Compound, Symmetry, Case, Method, d(In–As) of the most stretched bond at shear strain γ = 0% [angstrom], d(In–As) of the most stretched bond at shear strain γ = 1.4% [angstrom], d(In–As) of the most stretched bond at shear strain γ = 3.5% [angstrom], d(In–As) of the most stretched bond at shear strain γ = 7% [angstrom], d(In–As) of the most stretched bond at shear strain γ = 10.5% [angstrom], d(In–As) of the most stretched bond at shear strain γ = 14% [angstrom]
InAs, F-43m, "under a constant hydrostatic pressure of 8 GPa, in shear on (111) along [11-2], other stresses relaxed, stress and strain counted from the hydrostatic state", DFT-r2SCAN, 2.552, 2.553, 2.554, 2.557, 2.560, 2.564